Calculated properties

Calculations on ZnAlGaSe2Te2 in C2 with PET-OMat-S (machine-learned potential) yield a G_Hill of 21.31 GPa, an isotropic Young's modulus in the Voigt–Reuss–Hill (VRH) scheme of 52.64 GPa, a ν (Hill average) of 0.235, a longitudinal wave velocity of the polycrystalline aggregate of 3.579 km/s, a transverse acoustic velocity vT in polycrystalline form of 2.107 km/s and an elastic Debye temperature θD of 227.8 K.
With SevenNet-l3i5 (machine-learned potential), we obtain for BaY2O2 in I4/mmm, #139 (remark: doubtful: it relaxed to a cell whose proportions differ from the given one's by over 8%) a G_Hill of 34.52 GPa, an isotropic Young's modulus in the Voigt–Reuss–Hill (VRH) scheme of 90.83 GPa, an elastic modulus C11 of 130.6 GPa, an elastic modulus C12 of 51.72 GPa, an elastic modulus C13 of 56.22 GPa and an elastic modulus C33 of 151.3 GPa.
Calculations on Ti7As in I4/mmm, #139 with PET-MAD-S 1.6 (machine-learned potential) yield a G_Hill of 28.21 GPa, an isotropic Young's modulus in the Voigt–Reuss–Hill (VRH) scheme of 77.19 GPa, an elastic modulus C11 of 105.6 GPa, an elastic modulus C12 of 97.50 GPa, an elastic modulus C13 of 82.07 GPa and an elastic modulus C33 of 147.7 GPa.
With MACE-MPA-0 (machine-learned potential), we obtain for La3Mg5ScGa6 in F222 a G_Hill of 32.24 GPa, an isotropic Young's modulus in the Voigt–Reuss–Hill (VRH) scheme of 81.34 GPa, a ν (Hill average) of 0.262, a longitudinal wave velocity of the polycrystalline aggregate of 4.604 km/s, a transverse acoustic velocity vT in polycrystalline form of 2.616 km/s and an elastic Debye temperature θD of 302.1 K.
Calculations on Mg2Cd5Te7 in R3m with PET-MAD-S 1.6 (machine-learned potential) yield a G_Hill of 10.44 GPa, an isotropic Young's modulus in the Voigt–Reuss–Hill (VRH) scheme of 28.62 GPa, an elastic modulus C11 of 54.38 GPa, an elastic modulus C12 of 30.09 GPa, an elastic modulus C13 of 25.92 GPa and an elastic modulus C33 of 59.42 GPa.
Calculations on Ta3NbAl12 in Im-3m with SevenNet-0 (machine-learned potential) yield a G_Hill of 17.14 GPa, an isotropic Young's modulus in the Voigt–Reuss–Hill (VRH) scheme of 49.19 GPa, an elastic modulus C11 of 144.8 GPa, an elastic modulus C12 of 115.8 GPa, an elastic modulus C44 of 19.16 GPa and a ν (Hill average) of 0.435.
Calculations on Ag2Zn2AlGaTe6 in P1, #1 with PBEsol yield a G_Hill of 19.24 GPa, an isotropic Young's modulus in the Voigt–Reuss–Hill (VRH) scheme of 51.06 GPa, a ν (Hill average) of 0.327, a longitudinal wave velocity of the polycrystalline aggregate of 3.618 km/s and a transverse acoustic velocity vT in polycrystalline form of 1.834 km/s.
Calculations on Mg3Hg4Se2Te5 in R3m with SevenNet-0 (machine-learned potential) yield a G_Hill of 10.02 GPa, an isotropic Young's modulus in the Voigt–Reuss–Hill (VRH) scheme of 27.45 GPa, an elastic modulus C11 of 48.19 GPa, an elastic modulus C12 of 27.36 GPa, an elastic modulus C13 of 26.45 GPa and an elastic modulus C33 of 60.78 GPa.
Calculations on MgAl2PbO6 in R3, #146 with r2SCAN yield a G_Hill of 108.1 GPa, an isotropic Young's modulus in the Voigt–Reuss–Hill (VRH) scheme of 271.8 GPa, an elastic modulus C11 of 375.9 GPa, an elastic modulus C12 of 144.5 GPa and an elastic modulus C13 of 93.22 GPa.
Calculations on TlRhS2 in R3m, #160 with PET-OMAD-S (machine-learned potential) yield a G_Hill of 24.12 GPa, an isotropic Young's modulus in the Voigt–Reuss–Hill (VRH) scheme of 64.71 GPa, an elastic modulus C11 of 122.3 GPa, an elastic modulus C12 of 58.23 GPa, an elastic modulus C13 of 46.69 GPa and an elastic modulus C33 of 81.69 GPa.
With PET-MAD-S 1.6+D3(BJ) (machine-learned potential), we obtain for Cd2SiGeP3Sb in P1, #1 a G_Hill of 31.71 GPa, an isotropic Young's modulus in the Voigt–Reuss–Hill (VRH) scheme of 82.32 GPa, a ν (Hill average) of 0.298, a longitudinal wave velocity of the polycrystalline aggregate of 4.799 km/s, a transverse acoustic velocity vT in polycrystalline form of 2.574 km/s and an elastic Debye temperature θD of 299.0 K.
With PET-OMAD-S+D3(BJ) (machine-learned potential), we obtain for In2Al4As3P3 in P3m1, #156 a G_Hill of 32.85 GPa, an isotropic Young's modulus in the Voigt–Reuss–Hill (VRH) scheme of 85.78 GPa, an elastic modulus C11 of 124.0 GPa, an elastic modulus C12 of 52.13 GPa, an elastic modulus C13 of 42.54 GPa and an elastic modulus C33 of 139.5 GPa.
Calculations on Mg3Hg2Te5 in I-4m2, #119 with PET-MAD-S 1.6 (machine-learned potential) yield a G_Hill of 11.32 GPa, an isotropic Young's modulus in the Voigt–Reuss–Hill (VRH) scheme of 30.78 GPa, an elastic modulus C11 of 55.20 GPa, an elastic modulus C12 of 21.05 GPa, an elastic modulus C13 of 32.56 GPa and an elastic modulus C33 of 45.68 GPa.
Calculations on Pt7Ag4 in C2/m, #12 with SevenNet-l3i5 (machine-learned potential) yield a G_Hill of 43.47 GPa, an isotropic Young's modulus in the Voigt–Reuss–Hill (VRH) scheme of 120.7 GPa, a ν (Hill average) of 0.388, a longitudinal wave velocity of the polycrystalline aggregate of 3.780 km/s, a transverse acoustic velocity vT in polycrystalline form of 1.619 km/s and an elastic Debye temperature θD of 214.6 K.
Calculations on BiTl2FeO6 in R3, #146 with PBEsol (remark: not the ground state) yield a G_Hill of 37.19 GPa, an isotropic Young's modulus in the Voigt–Reuss–Hill (VRH) scheme of 101.4 GPa, an elastic modulus C11 of 201.1 GPa, an elastic modulus C12 of 111.4 GPa, an elastic modulus C13 of 94.95 GPa and an elastic modulus C33 of 136.4 GPa.
Calculations on Zn2HgS2Te in Cm, #8 with Stillinger-Weber (force field) yield a G_Hill of 29.29 GPa, an isotropic Young's modulus in the Voigt–Reuss–Hill (VRH) scheme of 77.95 GPa, a ν (Hill average) of 0.331, a longitudinal wave velocity of the polycrystalline aggregate of 4.411 km/s, a transverse acoustic velocity vT in polycrystalline form of 2.219 km/s and an elastic Debye temperature θD of 255.6 K.
Calculations on C24H15F6O8NS8 in P-1, #2 with rVV10 yield a G_Hill of 10.99 GPa, an isotropic Young's modulus in the Voigt–Reuss–Hill (VRH) scheme of 29.24 GPa and a ν (Hill average) of 0.331.
Calculations on Nb3Cu in Pm-3n, #223 (at the lattice parameters of Nb3Au) with HSE06 (remark: doubtful: the k-mesh, or the interpolation on it, may be too coarse) yield a G_Hill of 35.41 GPa, an isotropic Young's modulus in the Voigt–Reuss–Hill (VRH) scheme of 97.79 GPa, an elastic modulus C11 of 177.6 GPa, an elastic modulus C12 of 116.2 GPa and an elastic modulus C44 of 38.96 GPa.
Calculations on HfTa3V4 in Cmmm, #65 with MACE-MPA-0 (machine-learned potential) yield a G_Hill of 36.95 GPa, an isotropic Young's modulus in the Voigt–Reuss–Hill (VRH) scheme of 102.2 GPa, a ν (Hill average) of 0.382, a longitudinal wave velocity of the polycrystalline aggregate of 4.052 km/s, a transverse acoustic velocity vT in polycrystalline form of 1.769 km/s and an elastic Debye temperature θD of 234.8 K.
Calculations on AgCu2VSe4 in P-42m, #111 with MACE-MPA-0 (machine-learned potential) yield a G_Hill of 12.53 GPa, an isotropic Young's modulus in the Voigt–Reuss–Hill (VRH) scheme of 32.12 GPa, an elastic modulus C11 of 50.88 GPa, an elastic modulus C12 of 11.41 GPa, an elastic modulus C13 of 14.41 GPa and an elastic modulus C33 of 39.29 GPa.
With SevenNet-0 (machine-learned potential), we obtain for Zr2Ni3 in Cmce, #64 a G_Hill of 33.71 GPa, an isotropic Young's modulus in the Voigt–Reuss–Hill (VRH) scheme of 94.37 GPa, a ν (Hill average) of 0.400, a longitudinal wave velocity of the polycrystalline aggregate of 5.142 km/s, a transverse acoustic velocity vT in polycrystalline form of 2.103 km/s and an elastic Debye temperature θD of 283.5 K.
With PET-OMAD-S+D3(BJ) (machine-learned potential), we obtain for In5GaSe6 in Cm, #8 a G_Hill of 17.44 GPa, an isotropic Young's modulus in the Voigt–Reuss–Hill (VRH) scheme of 44.95 GPa and a ν (Hill average) of 0.289.
Calculations on K2ScH5 in P4/mmm, #123 with LDA yield a G_Hill of 10.52 GPa, an isotropic Young's modulus in the Voigt–Reuss–Hill (VRH) scheme of 26.30 GPa, an elastic modulus C11 of 32.71 GPa, an elastic modulus C12 of 2.91 GPa and an elastic modulus C13 of 6.85 GPa.
Calculations on Ti4MoPt3 in P4/mmm, #123 with EAM (force field) (remark: doubtful: it relaxed to a cell whose proportions differ from the given one's by over 8%) yield a G_Hill of 44.20 GPa, an isotropic Young's modulus in the Voigt–Reuss–Hill (VRH) scheme of 122.0 GPa, an elastic modulus C11 of 192.3 GPa, an elastic modulus C12 of 153.3 GPa, an elastic modulus C13 of 161.8 GPa and an elastic modulus C33 of 192.7 GPa.
Calculations on CoNi2Al3 in P4/mmm, #123 (at the lattice parameters of CoNi2Ga3) with SevenNet-0 (machine-learned potential) yield a G_Hill of 43.61 GPa, an isotropic Young's modulus in the Voigt–Reuss–Hill (VRH) scheme of 119.5 GPa, an elastic modulus C11 of 174.4 GPa, an elastic modulus C12 of 138.0 GPa, an elastic modulus C13 of 138.8 GPa and an elastic modulus C33 of 199.3 GPa.
Calculations on V3FeCo4 in I4/mmm, #139 with MACE-MPA-0 (machine-learned potential) yield a G_Hill of 58.55 GPa, an isotropic Young's modulus in the Voigt–Reuss–Hill (VRH) scheme of 157.6 GPa, a highest Gamma-point phonon wavenumber of the calculated cell of 273.2 cm^-1, a ν (Hill average) of 0.346, a longitudinal wave velocity of the polycrystalline aggregate of 5.553 km/s and a transverse acoustic velocity vT in polycrystalline form of 2.693 km/s.
With GFN1-xTB (tight binding), we obtain for Nb7Mo in P4/mmm, #123 a G_Hill of 41.99 GPa, an isotropic Young's modulus in the Voigt–Reuss–Hill (VRH) scheme of 111.9 GPa, an elastic modulus C11 of 156.5 GPa, an elastic modulus C12 of 91.16 GPa, an elastic modulus C13 of 87.96 GPa and an elastic modulus C33 of 153.8 GPa.
With PET-MAD-S 1.6 (machine-learned potential), we obtain for LaCdPS in R-3m (on the lattice of LaZnPS) a G_Hill of 26.29 GPa, an isotropic Young's modulus in the Voigt–Reuss–Hill (VRH) scheme of 70.55 GPa, an elastic modulus C11 of 113.1 GPa, an elastic modulus C12 of 67.72 GPa, an elastic modulus C13 of 55.30 GPa and an elastic modulus C33 of 92.48 GPa.
Calculations on TiZr2C2 in Immm, #71 (at the lattice parameters of HfZr2C2) with SevenNet-0 (machine-learned potential) yield a G_Hill of 61.60 GPa, an isotropic Young's modulus in the Voigt–Reuss–Hill (VRH) scheme of 157.8 GPa, a ν (Hill average) of 0.281, a longitudinal wave velocity of the polycrystalline aggregate of 6.135 km/s, a transverse acoustic velocity vT in polycrystalline form of 3.386 km/s and an elastic Debye temperature θD of 448.4 K.
With PET-OMAD-S (machine-learned potential), we obtain for Cd2Pb3SnS6 in P3m1, #156 a G_Hill of 25.27 GPa, an isotropic Young's modulus in the Voigt–Reuss–Hill (VRH) scheme of 66.66 GPa, an elastic modulus C11 of 89.00 GPa, an elastic modulus C12 of 42.52 GPa, an elastic modulus C13 of 50.31 GPa and an elastic modulus C33 of 88.31 GPa.
With MACE-MPA-0 (machine-learned potential), we obtain for Zn2AuAl in P4/mmm, #123 a G_Hill of 14.43 GPa, an isotropic Young's modulus in the Voigt–Reuss–Hill (VRH) scheme of 40.82 GPa, an elastic modulus C11 of 97.61 GPa, an elastic modulus C12 of 69.04 GPa, an elastic modulus C13 of 66.46 GPa and an elastic modulus C33 of 117.2 GPa.
Calculations on MgCdSe2 in Amm2 (on the lattice of MgCdTe2) with PET-MAD-S 1.6 (machine-learned potential) yield a G_Hill of 6.29 GPa, an isotropic Young's modulus in the Voigt–Reuss–Hill (VRH) scheme of 15.87 GPa, a ν (Hill average) of 0.261, a longitudinal wave velocity of the polycrystalline aggregate of 2.353 km/s, a transverse acoustic velocity vT in polycrystalline form of 1.339 km/s and an elastic Debye temperature θD of 135.7 K.